Calculated properties

At the PET-OMat-S (machine-learned potential) level, a (11-20)-oriented ScTaC2 surface [R-3m] (4.8 Å slab) shows a γ_surf of 3.19 J/m^2.
According to DFT (r2SCAN), a (1 0 0)-oriented rutile vanadium dioxide surface (11.3 Å slab) has a γ_surf of 0.73 J/m^2.
According to DFT (LDA), a freestanding sheet of 1T-TiSSe [P3m1] (1-layer slab) has an electronic DOS g(EF) of 0.340 states/eV per atom.
At the DFT-PBE level, AlGaS3 [R3c] shows a formation energy from the elements of -0.75 eV atom⁻¹.
According to DFT (r2SCAN), a P_C center (site 3 of 3) in Hf2Ti4C3N3 [P1] (site fraction 1/6) has a ΔE_sub of 1.47 eV.
According to PET-MAD-S 1.6+D3(BJ) (machine-learned potential), the (1 1 0) face of tiemannite (mercury selenide) (8.7 Å slab) has a γ_surf of 0.31 J/m^2.
At the PBE+D3 level, a (10-10)-oriented MgZnO2 surface [R-3m] (5.3 Å slab) (remark: doubtful: it includes the strain energy of another functional's geometry) shows a γ_surf of 1.99 J/m^2.
At the DFT (r2SCAN) level, an As_Ge center (next to 2 Ni, 3 Pd and 1 Pt) in PtPd2NiGe4 [Pm] (12.5% As substitution) shows a DOS near EF (about ±0.4 eV) of 0.322 states/eV per atom.
At the DFT-PBEsol level, a neutral V_Zn center (next to 4 S) in CdZn3S3Se [P3m1] (biaxial ε∥ = +3%, (0001) plane in the ordered lattice's basis, cell size 32 atoms, μi at pure-element values) shows a defect formation enthalpy ΔHf of 3.87 eV.
According to DFT-PBE, a neutral H_i center in rutile titanium dioxide [P42/mnm] (titanium-rich, 24 atoms/cell) (remark: doubtful: it includes the strain energy of another functional's geometry) has a defect formation enthalpy ΔHf of 0.44 eV.
At the DFT (r2SCAN) level, a (0 1 0)-oriented S-MgCuAl2 surface (9.2 Å slab) shows a WF of 3.64 eV.
According to DFT-PBEsol, a neutral Mo vacancy (3-fold site) in HfMoCN [P3] (36-atom cell) has an average outward displacement of the defect's nearest neighbors of 0.195 angstrom and a maximum host-atom displacement of 0.199 angstrom.
According to DFT (r2SCAN), a (1 1 0)-oriented NbVO4 surface [I41md] (7.0 Å slab) has a DOS near EF (about ±0.2 eV) of 0.271 states/eV per atom, a spin polarization around the Fermi energy of 88.85 % and a largest atomic spin magnetic moment of 1.132 μ_B.
According to DFT-PBE, a neutral C_i center in IrPtSi2 [P21/m] (calculated in a cell of 32 atoms) has a maximum host-atom displacement of 0.759 angstrom.
At the DFT-PBE level, a neutral As-on-Ga antisite in In3GaAs4 [P-43m] (32-atom cell, from the pure elements) shows a defect formation enthalpy ΔHf of 1.65 eV.
At the DFT-PBE level, SnSiO4 [Cmmm] shows a formation energy from the elements of -1.97 eV atom⁻¹.
According to DFT (LDA), a (11-20)-oriented alpha-molybdenum diboride surface (13.6 Å slab) (remark: doubtful: it includes the strain energy of another functional's geometry) has a γ_surf of 2.82 J/m^2.
At the DFT-PBE level, In4Ga2As5Sb [P3m1] shows a formation energy from the elements of -0.24 eV atom⁻¹.
According to HSE06@PBE, In3Al2P3As2 [Cm] has a theoretical bandgap energy of 1.68 eV.
According to DFT-PBE, GaAlSbAs [Cm] has an a of 7.312 angstrom, a lattice constant b of 4.222 angstrom, a length of lattice vector c of 7.334 angstrom, a crystal density of 4.562 g/cc, an average nearest-neighbor distance of 2.542 angstrom and a mean nearest-neighbour (NN) distance of arsenic for a coordination number of 4 of 2.536 angstrom.
At the DFT-PBEsol level, a film, in (111) orientation, of cadmium (thickness ≈ 13 Å, Sn substituted for the outermost Cd) (remark: doubtful) shows a WF of 3.91 eV.
At the DFT (LDA) level, a (1 1 0)-oriented silica surface [C2221] (4.3 Å slab) shows a conduction band minimum below the vacuum level of 3.15 eV. As measured, SiO2 (phase not stated) has an electron affinity of 0.9 eV.
At the DFT-PBEsol level, Pt4GeSi3 [Pm] shows a DOS near EF (about ±0.4 eV) of 0.246 states/eV per atom.
According to r²SCAN+rVV10, a (1 0 0)-oriented β-gallium(III) oxide surface (17.9 Å slab) (remark: doubtful: it includes the strain energy of another functional's geometry) has a γ_surf of 0.89 J/m^2.